According to transition-state theory with Eckart tunneling on PW6B95-D3(BJ)//ωB97X-D3(BJ), the gas-phase reaction Hf(CH3O)3F + CH3OH → Hf(CH3O)4 + HF (remark: the same calculation in ωB97M-V missed its lab check on rates; in ωB97M-V at 300 °C it's limited by the products' separation, so only an upper bound) has a log10 of the bimolecular rate constant in cm³/(molecule·s) at 100 °C (high-pressure limit) of -17.3, a log10 of the bimolecular rate constant in cm³/(molecule·s) at 200 °C (high-pressure limit) of -16.0, a log10 of the bimolecular rate constant in cm³/(molecule·s) at 300 °C (high-pressure limit) of -15.4 and a log10 of the bimolecular rate constant in cm³/(molecule·s) at 400 °C (high-pressure limit) of -15.1.
At the PBE0-D3(BJ)//ωB97X-D3(BJ) level, the vapor-phase oxidative addition (OA) step Mo(CH2CHCHCH2)2 + Si2H6 → Mo(CH2CHCHCH2)2(SiH3)2 (remark: the same calculation in ωB97M-V missed its lab check on transition metals' reaction enthalpies; a species has a lower, rearranged form; the bond is only partly broken in the product) shows a ΔH of reaction at 298 K of -152.7 kJ/mol.
According to r²SCAN+rVV10, a loss peak (mostly the antisymmetric deformation of CH3 bonded to N; the higher in wavenumber of 2 such) in the infrared difference spectrum (after less before, reacting groups only, field normal to the surface, 20 cm-1 line width) of the step O-H* + O-Hf(C5H5)(NMe2)2* → (O)2Hf(C5H5)(NMe2)* + HNMe2 (earlier: HfCp(NMe2)3 binds at O-H and loses NMe2 as HNMe2) on a-SiO2 with 4.1 surface OH sites per nm² (cell area 1.5 nm²) (remark: such values missed their lab check in r2SCAN+rVV10; one small patch, and a learned potential made the glass; the product may have lower forms) has a harmonic vibrational wavenumber ν̃ of 1478 cm⁻¹.
At the RPBE + transition-state theory with a kT/h prefactor level, missing O atom near the interface of a HfO2 film on Si(001) (1.1 Å into the amorphous HfO2 from interface 1, the upper (001) face of Si against HfO2, total charge 0, reaction: the O vacancy + H2 → 2 H on its cations) (remark: one path at one site in one model; the bonds that change differ from those named; more than one step, with one saddle converged; the reactants have a lower arrangement; not checked against measurements) shows a log10(k_f/s⁻¹) with zero-point energy correction at 125 °C of 6.4 and a log10(k_f/s⁻¹) with zero-point energy correction at 400 °C of 9.3.
At the r²SCAN+rVV10 level, tetragonal (P42/nmc) Hf0.5Zr0.5O2 with Lu on 6.25% of the cation sites and compensating vacancies on 1.56% of the O sites (clamped to the polar phase's (111) plane at 0% biaxial strain, in its own lowest orientation, one quasi-random Hf15Zr15Lu2O63 cell) (remark: this method missed its lab check) shows an energy referenced to the polar Pca21 film of 26.1 meV per formula unit.
According to r²SCAN+rVV10//rev-vdW-DF2, the reaction [CH3][N]1[SiH2]2[N]([CH3])[C]12[CH3]* → cyclo[C(CH3)(NCH3)N(CH3)SiH2]* on Ni/Si-terminated NiSi(010) (axes b < a < c) (remark: not checked against measurements; a bond is so stretched that an adsorbate may be little more than its pieces) has a surface reaction energy ΔE, each adsorbate in its own cell of 0.61 eV.
According to r²SCAN, vacancy-mediated carbon diffusion on the oxygen sublattice in θ-Al2O3 (C2/m, no. 12) (path: the lowest for long-range travel along one line, charge -2) (remark: a rival form or path lies close; not checked against measurements) has a volume of migration, defined as +∂E_m/∂p of -3.1 Å3, a dE_m/dε for in-plane biaxial strain, (001) plane (ε > 0 in tension) of 242 meV/% and a change in migration barrier per unit tensile strain, uniaxial stress along [100] of 191 meV/%.
According to DD-PBE0 on HSE06 geometries, rhodium at the zinc position (Rh_Zn) in ZnO (charge +1, spin 1, about C3v symmetry, nucleus: O with 3 Zn at 1.98 Å and 1 Rh at 2.08 Å, 2.08 Å from the atom with the most spin) has a ¹⁷O Fermi contact term of 0.87 MHz, an axial component of the ¹⁷O hyperfine tensor, (A∥ − A_iso)/2 of 1.09 MHz, a ¹⁷O quadrupole coupling constant of -2.65 MHz and a site spin magnetisation (Voronoi-cell integration) of -0.024 electrons.
According to RPBE ΔSCF on r²SCAN+rVV10 geometries, a C atom (bonded to 3 C and Hf; one of 2 alike) of intact adsorbed Hf(MeCp)2Me(OMe) on adsorbate-free Mo (110) facet (0.65 nm⁻² coverage) (remark: its lab check passed, but had no case like this; partly dissociated, with a bond stretched by over 18%; at best metastable, as a reacted form is lower) has a C 1s binding energy (referenced to the Fermi level, calibrated to one measured line) of 285.00 eV.
According to r²SCAN+rVV10, polar orthorhombic (Pca21) Hf0.5Zr0.5O2 with Ti on 12.5% of the cation sites (epitaxial constraint: polar phase (111), biaxial strain -2%, orientation of lowest energy for this phase, 1 SQS, Hf14Zr14Ti4O64) has a mean Ti charge state from Bader partitioning, positive for electron loss of 2.36 e, a mean Hf charge state from Bader partitioning, positive for electron loss of 2.72 e, a mean Zr charge state from Bader partitioning, positive for electron loss of 2.69 e and a mean O charge state from Bader partitioning, positive for electron loss of -1.33 e.
At the PBEsol at r²SCAN's lattice level, a vacancy of Ge next to interstitial H in α-quartz GeO2 (P3121) (charge -3, C1 symmetry, local vibrational mode: the highest of 3, mainly a stretch of O-H) (remark: rough, as the stretch pulls hard on its neighbours) shows a harmonic wavenumber for a supercell of 72 lattice sites with single-k-point sampling of 1484 cm⁻¹.
At the r²SCAN ΔSCF on HSE06 geometries level, an O atom (bonded to 1 O at 1.44 Å and 2 Hf at 2.23 to 2.25 Å; 2.8 Å from the defect's centre; 1.2 Å into the amorphous HfO2 from the interface) at In on Hf's site (charge +1; 0.6 Å into the amorphous HfO2 from the interface) in a stack of non-crystalline HfO2 layer over a non-crystalline InGaZn4O7 underlayer (remark: atoms' shifts narrowly missed their lab check; one small model of the interface; includes a wider rearrangement of the stack) shows an O 1s BE shift vs. the same atom without the defect of 1.97 eV.
At the r²SCAN ΔSCF on HSE06 geometries level, an added O atom (bonded to 1 H at 0.96 Å, 1 Ga at 1.89 Å and 1 Al at 1.96 Å; 0.9 Å into the amorphous Al2SiO5 from the interface at the Ga face (0001) of GaN) at a Ga dangling bond (backed by three N) with added OH (charge 0; 0.2 Å into the amorphous Al2SiO5 from the interface at the Ga face (0001) of GaN) in a stack of Al2SiO5 on GaN(0001) (remark: atoms' shifts narrowly missed their lab check; one small model of the interface) shows an O 1s core-level shift with respect to the mean binding energy in the interior of a-Al2SiO5 without the defect of 0.05 eV.
According to transition-state theory on RPBE//r²SCAN+rVV10, the etch step O2(g) → 2 O (each on 1 Ti) (O2 breaking its O-O bond) on adsorbate-free TiN(100) (1.16 nm² surface cell) (remark: not checked against measurements) has a log10 of the surface reaction rate constant in s⁻¹ at 25 °C, from the adsorbed state of 10.7 and a log10 of the surface reaction rate constant in s⁻¹ at 250 °C, from the adsorbed state of 11.8.
According to r²SCAN+rVV10, an adsorbed Ni monomer on Cu(100) stretched biaxially by 3% has a nearest Cu neighbor distance in the transition-state geometry of the most favorable hop of 2.27 Å, a Δz from the clean surface's topmost atom, at the saddle point of the hop with the lowest activation energy of 1.71 Å, a q_Bader at the saddle point of the easiest hop of 0.06 e and an unsigned Hirshfeld spin moment of the adatom in the transition state for the easiest hop of 1.09 μ_B.
According to r²SCAN+rVV10, the reaction P-O + HBr → P-Br + H-O of one molecule with one P-O bond in borophosphosilicate glass with three B and two P to 14 Si (modelled as Si28B6P4O75) (at one 1.56 Å bond picked for a low transition state, with the attacked P bonded to 4 O, and the leaving O to 1 B and 1 P at an angle of 110° to the bond, with the molecule beside it, before it reacts) (remark: the glass is a bond-switching model; other bonds change too; the molecule is no longer intact at the start) has a P–O distance (attacked atom to leaving atom) of 1.50 Å, a separation between the P under attack and the incoming molecule's Br of 3.84 Å, a distance between the attacking molecule's bromine and the transferring hydrogen of 1.72 Å and a distance between the leaving O and the transferred H of 1.11 Å.